DFT results

Crystal  Space group  System  Theory  Result
chalcopyrite AgAlS2  I-42d  Ti substituting for Ag, 1 in 10  mBEEF  net spin moment of the cell 2.926 μB; largest spin moment on one atom 1.874 μB
AsP  P2_1/m  isolated sheet, 3 layers  MS1  ionization potential 5.2 eV
SnPtS2Se2  Cm  -  rVV10  shear modulus (Hill average) 21.36 GPa; Young's modulus (Hill average) 54.48 GPa; Poisson's ratio (Hill average) 0.275
Ti4NbCN4  I4/mmm  -  r2SCAN meta-GGA  density of states within about 0.2 eV of the Fermi level 0.403 states/eV per atom
ordered HfS0.5Se1.5  -  isolated sheet  r2SCAN-L  ionization potential 5.9 eV
Na2ScO6I  R-3  (11-20) surface plane, 11.0 Å film  HISS  calculated band gap 3.1 eV
cubic La2O3  Ia-3  W on the La site (W(La)) (site 1 of 2), 1 in 16  r2SCAN meta-GGA  net spin moment of the cell 3 μB
SrLa3Au4  P4/mmm  -  BEEF-vdW  density of states within about 0.4 eV of the Fermi level 0.875 states/eV per atom